First-principles data

We ran r2SCAN+rVV10 on a neutral Ta-on-Mo antisite in Ta4MoCr [P4/mmm] (24-atom cell, from the pure elements) and found that its formation energy is 0.77 eV.